Simulation summary

Within r²SCAN+rVV10, a neutral O vacancy (site 16 of 16) in Ba3SrMo4O16 (space group P1) (24-atom cell, from the pure elements) is found to have a formation enthalpy of 5.40 eV. Within MACE-MPA-0+D3(BJ) (machine-learned potential), a neutral missing selenium atom (VSe) (site 1 of 4) in ordered In$_{0.75}$Ga$_{0.25}$Se (space group P3m1, no. 156) (32-atom cell, from the pure elements) is found to have a formation enthalpy of 2.24 eV. Within PBE+D3(BJ), a neutral Ti vacancy (next to 6 S) in Ti2S3Se (space group P3m1) (24-atom cell, from the pure elements) is found to have a formation enthalpy of 5.59 eV. A neutral Pb vacancy in alpha-PbO2 (space group Pbcn) (24-atom cell, Pb-rich) was studied in SevenNet-l3i5 (machine-learned potential), where its formation enthalpy equals 8.91 eV.